Calculated properties

formula & system & theory & remark & isotropic ⁷³Ge hyperfine coupling a [MHz] & axial ⁷³Ge hyperfine coupling b (A∥ = a + 2b) [MHz] \\
\hline
α-quartz GeO2 & complex formed by O-site N and Ge-site Hf, charge +1, spin 1, about C1 symmetry, nucleus: Ge with 3 O at 1.73 Å and 1 N at 1.90 Å, 1.9 Å from the atom with the most spin & HSE06 & the isotropic part lacks core polarization & 16.3 & 0.57 \\
α-Ge & complex formed by a monovacancy and substitutional N, at the measured lattice, charge -2, spin 1/2, about Cs symmetry, nucleus: Ge with 4 Ge at 2.46 to 2.50 Å, 4.44 Å from the atom with the most spin, mean of 2 alike & DD-PBE0 on HSE06 geometries & probably depends on the cell's size; sensitive to the k-mesh; the isotropic part lacks core polarization & -6.87 & -0.90 \\
zinc-blende Si0.5Ge0.5 & complex formed by Si-site Ga and Si-site Ga, an ordered alloy, charge -1, spin 1/2, about C2v symmetry, nucleus: Ge with 2 Si at 2.37 Å and 2 Ga at 2.44 Å, with the most spin & DD-PBE0 on HSE06 geometries & the cell is far too small for this state; the isotropic part lacks core polarization & 2.08 & -5.58 \\